Computed values

Crystal & Case & Theory & Remark & Base-10 logarithm of the unimolecular rate constant from the adsorbed state in s⁻¹ at 250 °C \\
\hline
amorphous SiO2 with 4.1 OH per nm² & reaction Mo(CO)6 → Mo(CO)5* + CO at a full inhibitor layer of HCOOH (bound by HCOOH + OH* → CHO2* + H2O; 4.1 per nm²), 1.45 nm² cell, gas at 10 Pa & transition-state theory on ωB97M-V//r2SCAN+rVV10 & not checked against measurements; an unconfirmed saddle; one patch of a glass that a learned potential made; the slab has a lower form; with estimated vibrations & 0.2 \\